Calculated properties

r²SCAN run on Zr4C3 (space group C2/m), dilute-limit Si incorporation finished: heat of solution of Si = -0.46 eV, heat of solution of Si at saturation = 1.58 eV, change of volume by one atom of Si = 13.1 Å³